DFT results

4H-silicon carbide, Si-site Sc paired with Si-site Sc, on the quasi-cubic site of Si and the quasi-cubic site of Si, net spin 0 μB at charge 0 and 1 μB at charge -1, in a metastable form at charge -1 by HISS (remark: the spin is unsure; may be a broken-symmetry spin state; such values missed their lab check) => relaxation energy (charge 0, from the geometry of charge -1) 0.48 eV, Huang Rhys factor (charge 0, from the geometry of charge -1) 8.1, effective phonon energy (charge 0, along the 0/-1 configuration coordinate) 54 meV, relaxation energy (charge -1, from the geometry of charge 0) 0.52 eV, Huang Rhys factor (charge -1, from the geometry of charge 0) 8.6, effective phonon energy (charge -1, along the 0/-1 configuration coordinate) 55 meV
wurtzite gallium nitride in P6_3mc, Ga-site Be paired with Ga-site Zn, net spin 1 μB at charge -1 and 0 μB at charge -2 by HSE06 (remark: the pair isn't bound at some charges; such values missed their lab check) => relaxation energy (charge -1, from the geometry of charge -2) 0.46 eV, Huang Rhys factor (charge -1, from the geometry of charge -2) 13, effective phonon energy (charge -1, along the -1/-2 configuration coordinate) 29 meV, relaxation energy (charge -2, from the geometry of charge -1) 0.76 eV, Huang Rhys factor (charge -2, from the geometry of charge -1) 17, effective phonon energy (charge -2, along the -1/-2 configuration coordinate) 41 meV
alpha-alumina in R-3c, Al-site Na, net spin 2 μB at charge 0 and 1 μB at charge -1 by DD-r2SCAN (remark: such values missed their lab check) => relaxation energy (charge 0, from the geometry of charge -1) 1.49 eV, Huang Rhys factor (charge 0, from the geometry of charge -1) 21, effective phonon energy (charge 0, along the 0/-1 configuration coordinate) 64 meV, relaxation energy (charge -1, from the geometry of charge 0) 1.67 eV, Huang Rhys factor (charge -1, from the geometry of charge 0) 22, effective phonon energy (charge -1, along the 0/-1 configuration coordinate) 69 meV
w-aluminum nitride, Al-site Mg paired with an Al vacancy defect, net spin 2 μB at charge +2 and 1 μB at charge +1, in a metastable form at charge +1 by DD-r2SCAN (remark: the same atoms are lower as another defect; one charge is never the lowest (negative U); such values missed their lab check) => relaxation energy (charge +2, from the geometry of charge +1) 0.84 eV, Huang Rhys factor (charge +2, from the geometry of charge +1) 12, effective phonon energy (charge +2, along the +2/+1 configuration coordinate) 63 meV, relaxation energy (charge +1, from the geometry of charge +2) 0.84 eV, Huang Rhys factor (charge +1, from the geometry of charge +2) 12, effective phonon energy (charge +1, along the +2/+1 configuration coordinate) 65 meV
diamond cubic silicon in Fd-3m, substitutional Au dopant paired with interstitial O, net spin 0 μB at charge +1 and 1 μB at charge 0 by HSE06 (remark: such values missed their lab check) => relaxation energy (charge +1, from the geometry of charge 0) 0.10 eV, Huang Rhys factor (charge +1, from the geometry of charge 0) 5.1, effective phonon energy (charge +1, along the +1/0 configuration coordinate) 19 meV, relaxation energy (charge 0, from the geometry of charge +1) 0.10 eV, Huang Rhys factor (charge 0, from the geometry of charge +1) 5.2, effective phonon energy (charge 0, along the +1/0 configuration coordinate) 20 meV